At the r2SCAN meta-GGA level, a neutral interstitial oxygen atom (O_i) in VW2CN2 (P3m1) (24-atom simulation cell) shows a density of states within about 0.4 eV of the Fermi level of 0.339 states/eV per atom. At the DFT (PBEsol) level, an indium atom occupying a silicon lattice site (In_Si) (next to 9 Si, 4 Ti and 1 W) in Ti3WSi8 (C222) (sublattice concentration 1/16) shows a density of states within about 0.4 eV of the Fermi level of 0.327 states/eV per atom. According to r2SCAN meta-GGA, Nb substituting for Ta (15-fold site) in Ta7Ni6 (R-3m) (1 in 28) has a density of states within about 0.4 eV of the Fermi level of 0.889 states/eV per atom. At the rev-vdW-DF2 level, InSnSb (R3m) shows a density of states within about 0.4 eV of the Fermi level of 0.421 states/eV per atom. At the PBEsol+SOC level, BaNi2SnSb (P4/nmm) shows a density of states within about 0.4 eV of the Fermi level of 0.725 states/eV per atom. According to HSE06 hybrid DFT, Be substituting for Pt in L12 TiPt3 (Pm-3m) (1 in 24) has a density of states within about 0.4 eV of the Fermi level of 0.563 states/eV per atom. According to rev-vdW-DF2, TaNb (Fd-3m) has a density of states within about 0.4 eV of the Fermi level of 1.417 states/eV per atom. At the r²SCAN+rVV10 level, Sr2PdNi3Sn4 (P-4m2) shows a density of states within about 0.4 eV of the Fermi level of 0.571 states/eV per atom. At the DFT (PBEsol) level, an indium atom occupying a tin lattice site (In_Sn) in Zr5BSn3 (P6_3/mcm) (sublattice concentration 1/12) shows a density of states within about 0.4 eV of the Fermi level of 0.630 states/eV per atom. At the r²SCAN+SOC level, Ta substituting for Hf in HfZr3WC5 (R3m) (1 in 4) (remark: doubtful: the cells may differ in a second way, such as a distortion that only some of them made, so their differences needn't come from the stated change) shows a density of states within about 0.4 eV of the Fermi level of 0.189 states/eV per atom. At the r2SCAN meta-GGA level, Sr2Ag2Zn (C2/m) shows a density of states within about 0.4 eV of the Fermi level of 0.522 states/eV per atom, a shear modulus (Hill average) of 15.65 GPa, a Young's modulus (Hill average) of 41.12 GPa, a Poisson's ratio (Hill average) of 0.314, a longitudinal speed of sound in a polycrystal of 3.207 km/s and a transverse speed of sound in a polycrystal of 1.672 km/s. According to HSE06 hybrid DFT, a lead atom occupying an aluminum lattice site (Pb_Al) in Zr5AlSn3 (P6_3/mcm) (sublattice concentration 1/4) has a density of states within about 0.4 eV of the Fermi level of 0.487 states/eV per atom.